Computed values

Q: What does GGA-PBE give for W6Ag in Fmmm (+1.6% biaxial strain in the (100) plane)?
A: The average volume per atom is 16.8 Å^3/atom.

Q: What does GGA-PBE give for tetragonal ScSi₂TaO₈ in I4̄m2, #119?
A: The average volume per atom is 10.7 Å^3/atom.

Task: estimate the GGA-PBE result for Sc2InN3 in P-3m1 (-1.2% biaxial strain in the (0001) plane).
Answer: calculated minimum vertical band gap 2.043 eV

Q: What does GGA-PBEsol give for trigonal In₃GaN₄ in P3m1, #156 (+3.6% biaxial strain in the (10-10) plane, other dimensions held)?
A: The elastic strain energy is 35.44 meV per atom and the average in-plane stress (tensile positive) is 10.29 GPa.

Task: estimate the rev-vdW-DF2 result for rhombohedral CuBiNH in R3m, #160.
Answer: average volume per atom 13.8 Å^3/atom

Task: estimate the SevenNet-l3i5 (machine-learned potential) result for monoclinic Fe₃Li₃Se₄ in Cm, #8 (-3% biaxial strain in the (001) plane) (remark: doubtful: it relaxed to a cell whose proportions differ from the given one's by over 8%).
Answer: average volume per atom 19.1 Å^3/atom

Task: estimate the r²SCAN result for trigonal HfZr₂S₆ in P3̄m1, #164 (remark: doubtful: it includes the strain energy of another functional's geometry).
Answer: E_form -1.48 eV/atom

Q: What does GGA-PBEsol give for gamma′-Ni₃Al?
A: The average volume per atom is 10.9 Å^3/atom.

Q: What does PBE+D3(BJ) give for orthorhombic TiF₂Br₂ in Cmmm, #65 (-1% biaxial strain in the (010) plane)?
A: The longest Br bond length in the first coordination shell is 2.409 Å and the ε_⊥ (normal to the (010) plane) is 0.238 %.

Task: estimate the r²SCAN+rVV10 result for orthorhombic NbW₂MoSe₈ in Pmm2, #25.
Answer: average volume per atom 21.1 Å^3/atom

Task: estimate the GGA-PBE result for tetragonal Cs₂Ge₂Cl₃I₃ in P4̄m2, #115.
Answer: ρ 3.958 g/cm^3, mean nearest-neighbour distance 3.034 Å, unit-cell parameter a 5.755 Å, c-axis lattice parameter 11.38 Å and mean bond length between the Ge site and its 6 nearest neighbours 2.868 Å

Q: What does DFT-LDA give for monoclinic Ti₆TaVC₄ in Cm, #8 (remark: doubtful: it includes the strain energy of another functional's geometry)?
A: The E_form is -0.62 eV/atom.

Q: What does SevenNet-l3i5 (machine-learned potential) give for tetragonal Zr₂TiN₂O in I4/mmm, #139?
A: The E_form is -1.89 eV/atom.

Task: estimate the SCAN result for a sheet of NbMoS4.
Answer: calculated VBM–CBM gap 0.15 eV

Task: estimate the PW91 result for rhombohedral HfZr₂Nb₂N₅ in R3m, #160.
Answer: density of states within about 0.2 eV of the Fermi energy 0.356 states/eV per atom

Task: estimate the SevenNet-l3i5+D3(BJ) (machine-learned potential) result for rhombohedral Al₂PSb in R3m, #160 (at 2 GPa) (remark: without LO-TO splitting).
Answer: highest Γ-point phonon frequency 416 cm-1

Q: What does GGA-PBE give for rhombohedral LiHTaNbO₆ in R3, #146 (remark: doubtful)?
A: The electron effective mass is 1.74 m_e.

Q: What does GGA-PBE give for monoclinic InGaO3 in C2/m (at 5 GPa)?
A: The longest O bond length in the first coordination shell is 1.880 Å and the ΔV/V_0 is -3.546 %.

Q: What does GGA-PBE give for cubic PtCu₃ in Pm3̄m, #221?
A: The lowest zone-center optical phonon frequency (negative if imaginary) is 134.6 cm-1.

Task: estimate the GGA-PBEsol result for body-centered cubic Nb (-1% biaxial strain in the (001) plane).
Answer: ρ 8.896 g/cm^3, mean nearest-neighbour distance 2.825 Å, min. Nb–1NN distance 2.825 Å, longest Nb bond length in the first coordination shell 2.825 Å and ε_⊥ (normal to the (001) plane) 1.164 %
When unstrained Nb (cubic, Im-3m) is measured, the density is 8.57 g/cm³ (298 K).

Q: What does MACE-MPA-0 (machine-learned potential) give for MgSnO3 in R3c?
A: The average volume per atom is 11.5 Å^3/atom.

Q: What does DFT-LDA give for trigonal Ge₂Ti₂Te₅ in P3̄m1, #164 (+3% uniaxial strain along [11-20])?
A: The density of states within about 0.2 eV of the Fermi energy is 0.800 states/eV per atom.

Q: What does GFN1-xTB (tight binding) give for fcc Pt?
A: The elastic stiffness constant C11 is 198.0 GPa, the elastic stiffness constant C12 is 188.0 GPa and the elastic stiffness constant C44 is -15.77 GPa.
When Pt (Fm-3m) is measured, the C11 is 346.7 GPa (single crystal, 300 K), the C12 is 251 GPa (fcc) and the C44 is 76.5 GPa (fcc).

Task: estimate the GFN1-xTB (tight binding) result for tetragonal CSi₇ in P4̄m2, #115.
Answer: density of states within about 0.2 eV of the Fermi energy 0.031 states/eV per atom, VRH shear modulus G 54.40 GPa, VRH Young's modulus 139.5 GPa, elastic stiffness constant C11 193.1 GPa, elastic stiffness constant C12 54.00 GPa and elastic stiffness constant C13 78.74 GPa